HSE06 on r²SCAN geometries predicts that an O atom (bonded to 1 In and 2 Zn at 1.86 to 2.05 Å) in amorphous InGaZnO4 of low density (4.75 g/cm³) (defect-free, quenched sample 1) (remark: such values missed their lab check; a learned potential made the glass) has an oxygen-17 quadrupolar coupling C_Q of 4.43 MHz.

HSE06 ΔSCF on r²SCAN+rVV10 geometries predicts that an N atom (in C8H23HfN4; bonded to 2 C and Hf; one of 2 alike) of the adsorbed product of the step O-Hf(NEtMe)3* + Me2NNH2 → O-Hf(NEtMe)2(NHNMe2)* + HNEtMe (earlier: Hf(NEtMe)4 binds at O-H and loses NEtMe as HNEtMe) on α-cristobalite SiO2(101) surface with 4.9 single silanol groups per nm² (adsorbed at an areal density of 0.61/nm²) (remark: its lab check passed, but had no case like this; the product may have lower forms) has a N 1s core-electron binding energy (CEBE) from the adsorbate-free substrate's vacuum level on a scale anchored to one measured line of 402.66 eV.